Calculated properties

When Sr3As2 (R-3c, rhombohedral) is calculated with HISS (remark: doubtful: it includes the strain energy of another functional's geometry), the energy relative to the P-3m1 phase is 1.65 meV/atom. When Sn3Se2Te (Cmc21) is calculated with PET-OMAD-S (machine-learned potential) (remark: doubtful: it includes the strain energy of another functional's geometry), the energy relative to the P-3m1 phase is 130.6 meV/atom. When ZnAs2 (I4122) is calculated with PET-OMat-S (machine-learned potential), the energy relative to the P-3m1 phase is -149.2 meV/atom. We ran HSE03 on PdAuAl2 (P4/mmm, tetragonal) (remark: doubtful: it includes the strain energy of another functional's geometry) and found that its energy relative to the P-3m1 phase is -101.8 meV/atom.